Q: What does HSE06+D3 give for H₃Se₂ (P1) (at 2 GPa)?
A: The lattice constant a is 4.057 Å, the lattice constant b is 5.387 Å, the lattice constant c is 7.309 Å, the density is 3.491 g/cm³, the mean distance to the nearest neighbour is 1.476 Å and the shortest distance from Se to its first shell of neighbours is 1.466 Å.

Task: estimate the r2SCAN result for BeMg₃S₂Se₂ (R3m) (-1.5% biaxial strain in the (10-10) plane).
Answer: hole mass (harmonic mean over directions) 0.661 m_e, energy relative to the unstrained cell 2.429 meV/atom and mean in-plane stress, positive in tension -0.876 GPa

Q: What does r2SCAN give for MgCd3S4 (R-3m)?
A: The volume is 20 Å³/atom.

Task: estimate the LDA result for CrAu3 (Pm-3m) (+2% biaxial strain in the (001) plane).
Answer: orbital moment of the most magnetic element -0.020 μB and mean in-plane stress, positive in tension 1.713 GPa

Q: What does SevenNet-0 (machine-learned potential) give for HfZr₃Pb₂As₂ (P3m1)?
A: The elastic constant C44 is 52.66 GPa and the Poisson's ratio (Hill average) is 0.384.

In experiments on unstrained CdS (P63mc), the electron mass is 0.2 m_e (300 K).
Task: estimate the r2SCAN result for cadmium(II) sulfide (CdS) (P3m1) (on the lattice of HgS).
Answer: mean electron mass 0.15 m_e

Task: estimate the HSE06 result for Ca3Ga2O6 (I4/mmm) (+2% uniaxial strain along [100]).
Answer: reflectance at 589 nm 9.328 %, refractive index at 589 nm 1.879, extinction coefficient at 589 nm 0.000, refractive index at 193 nm 2.175 and extinction coefficient at 193 nm 0.236

Task: estimate the PBEsol result for MgPtGa (P6̄m2).
Answer: density of states within about 0.2 eV of the Fermi level 0.317 states/eV per atom, mean Fermi velocity 7.595 10⁵ m/s and energy relative to the I4mm structure -27.27 meV/atom

Q: What does LDA+SOC give for V₂RuNi₃ (P4/mmm)?
A: The theoretical band gap is 0.0 eV.

Task: estimate the rev-vdW-DF2 result for Nb₂WMoSe₈ (Pmm2).
Answer: volume 21 Å³/atom

Task: estimate the HISS result for Na2VS2F (C2/m).
Answer: volume 16 Å³/atom

Task: estimate the LDA result for SnWSSe₃ (Pm) (remark: doubtful: it includes the strain energy of another functional's geometry).
Answer: energy of formation -0.3 eV/atom

Q: What does HSE06 give for rutile vanadium dioxide (P4₂/mnm) (-0.75% uniaxial strain along [110])?
A: The net moment is 0.3 μB/atom.

Q: What does HSE06 give for Ni2In-type MnNiSi (at 6 GPa)?
A: The density of states within about 0.2 eV of the Fermi level is 0.246 states/eV per atom, the spin polarisation near the Fermi level is -26.32 % and the largest spin moment on one atom is 3.974 μB.

Task: estimate the LDA result for CrPd₂PtNi₄ (P4/mmm) (remark: not the ground state; doubtful).
Answer: magnetocrystalline anisotropy (positive for an easy axis) 0.087 meV/atom and magnetocrystalline anisotropy per volume (positive for an easy axis) 1.181 MJ/m³

Task: estimate the PBEsol+DMFT result for Li2MnCl4 (I-42m) (+1.6% biaxial strain in the (001) plane).
Answer: largest lasting moment of a d shell in the paramagnet 4.840 μB and largest instantaneous moment of a d shell 4.856 μB